1. O-deficient, Tb-doped monoclinic ZrO₂ (P21/c), 18.8% of cation sites holding Tb and 4.69% of O sites empty for charge neutrality, fully relaxed Zr₂₆Tb₆O₆₁ supercell, one special quasi-random structure: DFT-HSE06 (remark: not checked against measurements) ε∞ (mean) 4.32
2. (Ge, Sn) co-doped monoclinic ZrO₂ (P21/c) with 6.25% Ge and 6.25% Sn on the cation sites, fully relaxed Zr₂₈Ge₂Sn₂O₆₄ supercell, one special quasi-random structure: DFT-r2SCAN (remark: not checked against measurements) ε∞ (mean) 4.78
3. monoclinic (P21/c) HfO2 with Sr on 3.12% of the cation sites and W on 3.12% of the cation sites, stress-free, one quasi-random Hf30SrWO64 cell: DFT-r2SCAN (remark: not checked against measurements) ε∞ (mean) 4.61
4. m-Hf₀.₅Zr₀.₅O₂ (space group P21/c) with substitutional Al at 6.25% of cation sites and H at 3.12% of anion sites, fully relaxed Hf₁₅Zr₁₅Al₂O₆₂H₂ supercell, one special quasi-random structure: DFT (LDA) (remark: not checked against measurements) ε∞ (mean) 5.07
5. Hf₀.₇₅Zr₀.₂₅O₂:Ge (6.25 cat%) in the monoclinic P21/c phase, fully relaxed Hf₂₃Zr₇Ge₂O₆₄ supercell, one special quasi-random structure: r2SCAN+rVV10 (remark: not checked against measurements) ε∞ (mean) 4.62
6. (Ca, Mo) co-doped monoclinic HfO₂ (P21/c) with 3.12% Ca and 3.12% Mo on the cation sites, fully relaxed Hf₃₀CaMoO₆₄ supercell, one special quasi-random structure: DFT (LDA) (remark: not checked against measurements) ε∞ (mean) 5.14
7. t-phase ZrO₂ (P42/nmc) doped with 6.25% La (cation-site basis) and 3.12% Cl (anion-site basis), fully relaxed Zr₃₀La₂O₆₂Cl₂ supercell, one special quasi-random structure: DFT-PBEsol (remark: not checked against measurements; the tetragonal cell is distorted, and is tetragonal only on average) ε∞ (mean) 5.50
8. monoclinic (P21/c) HfO2 with La on 6.25% of the cation sites and P on 6.25% of the cation sites, stress-free, one quasi-random Hf28La2P2O64 cell: DFT-HSE06 (remark: not checked against measurements) ε∞ (mean) 4.11
9. monoclinic (P21/c) Hf0.75Zr0.25O2 with Mg on 3.12% of the cation sites and compensating vacancies on 1.56% of the O sites, stress-free, one quasi-random Hf23Zr8MgO63 cell: DFT-HSE06 (remark: not checked against measurements) ε∞ (mean) 4.27
10. m-HfO₂ (space group P21/c) with substitutional Y at 6.25% and Ce at 3.12% of cation sites plus charge-compensating vacancies at 1.56% of O sites, fully relaxed Hf₂₉Y₂CeO₆₃ supercell, one special quasi-random structure: r2SCAN+rVV10 (remark: not checked against measurements) ε∞ (mean) 4.61
11. tetragonal (P42/nmc) Hf0.5Zr0.5O2 with Ca on 3.12% of the cation sites, compensating vacancies on 1.56% of the O sites and uncompensated vacancies on 1.56% of the O sites, stress-free, one quasi-random Zr16Hf15CaO62 cell: r2SCAN+rVV10 (remark: not checked against measurements) ε∞ (mean) 5.08
12. m-Hf₀.₅Zr₀.₅O₂ (space group P21/c) with substitutional Al at 3.12% and Gd at 3.12% of cation sites plus charge-compensating vacancies at 1.56% of O sites, fully relaxed Hf₁₅Zr₁₅AlGdO₆₃ supercell, one special quasi-random structure: DFT-PBEsol (remark: not checked against measurements) ε∞ (mean) 5.05